crystal & symmetry & system & method & remark & specific surface energy [J m⁻²] \\
\hline
monoclinic SrNi$_{2}$In$_{2}$ & #12 & (0 0 1)-oriented surface, 9.6 Å film & r2SCAN meta-GGA & - & 1.07 \\
SrAs2O6 & P63/mcm & (10-11) surface, 5.9 Å film & HSE03 & doubtful: it includes the strain energy of another functional's geometry & 0.76 \\
orthorhombic Ti$_{2}$MoGe$_{6}$ & #21 & (0 0 1)-oriented surface, 20.1 Å film & r2SCAN+rVV10 & doubtful: it includes the strain energy of another functional's geometry & 1.82 \\
cubic TaNbMoMn & #216 & (1 1 0)-oriented surface, 6.6 Å film & SevenNet-0 (machine-learned potential) & - & 2.64 \\
Hf6In2N & P-3m1 & (10-10) surface, 10.8 Å film & r2SCAN+SOC & - & 1.61 \\
orthorhombic CoIn$_{2}$ & #70 & (0 1 0)-oriented surface, 4.7 Å film & r2SCAN meta-GGA & doubtful & 0.77 \\
cubic CoFe & #221 & (1 1 0)-oriented surface, 4.0 Å film & HSE12s & doubtful: it includes the strain energy of another functional's geometry & 2.56 \\
antifluorite Mg$_{2}$C & - & (1 1 1)-oriented surface, 12.5 Å film & LDA (VWN) & doubtful: it includes the strain energy of another functional's geometry & 1.06 \\
trigonal Ca$_{2}$Au$_{6}$Sb & #164 & (10-10)-oriented surface, 22.0 Å film & HISS & doubtful: it includes the strain energy of another functional's geometry & 0.83 \\
orthorhombic Ti$_{2}$VSi$_{2}$Ge & #65 & (0 1 0)-oriented surface, 10.7 Å film & r2SCAN+rVV10 & - & 1.32 \\
B2 RhZn & - & (1 1 0)-oriented surface, 10.5 Å film & r2SCAN+SOC & - & 1.89 \\
tetragonal MoPt$_{2}$Ag & #123 & (1 1 0)-oriented surface, 3.9 Å film & HSE06 hybrid DFT & doubtful: it includes the strain energy of another functional's geometry & 2.03 \\
tetragonal SrMg$_{4}$ & #87 & (1 0 0)-oriented surface, 10.8 Å film & r2SCAN meta-GGA & doubtful: the cells may differ in a second way, such as a distortion that only some of them made, so their differences needn't come from the stated change & 0.53 \\
tetragonal Ti$_{8}$In & #139 & (0 0 1)-oriented surface, 7.8 Å film & DFT (PBEsol) & - & 1.87 \\
orthorhombic ordered K$_{0.5}$Na$_{0.5}$C & #62 & (0 1 0)-oriented surface, 10.9 Å film & PET-OMAD-S (machine-learned potential) & - & 0.42 \\
rhombohedral Mg$_{4}$Au$_{2}$In & #166 & (10-11)-oriented surface, 7.9 Å film & HSE06 hybrid DFT & doubtful: it includes the strain energy of another functional's geometry & 0.79 \\
Co3Ag2Cu2 & I4mm & (100) surface, 5.3 Å film & MACE-MPA-0 (machine-learned potential) & - & 1.32 \\
rhombohedral Ir$_{3}$Zn$_{2}$ & #166 & (10-11)-oriented surface, 9.4 Å film & DFT (PBEsol) & - & 2.50 \\
rhombohedral PdNi$_{7}$ & #166 & (11-20)-oriented surface, 3.8 Å film & PET-OMat-S (machine-learned potential) & - & 2.14 \\
tetragonal BeGeSb$_{2}$ & #122 & (1 1 0)-oriented surface, 10.3 Å film & PET-OMat-S (machine-learned potential) & - & 0.66 \\
monoclinic GdScO$_{3}$ & #11 & (0 0 1)-oriented surface, 12.0 Å film & rigid-ion Morse (force field) & - & 0.92 \\
perovskite BaHfS$_{3}$ & - & (0 0 1)-oriented surface, 10.4 Å film & SG4 & doubtful: it includes the strain energy of another functional's geometry & 0.64 \\
CrCuAl & P4/nmm & (101) surface, 8.3 Å film & MS-PBEl & doubtful: it includes the strain energy of another functional's geometry & 2.30 \\
B3PAsSb & Cm & (010) surface, 5.1 Å film & PBEsol+D3(BJ) & doubtful: it includes the strain energy of another functional's geometry & 2.02 \\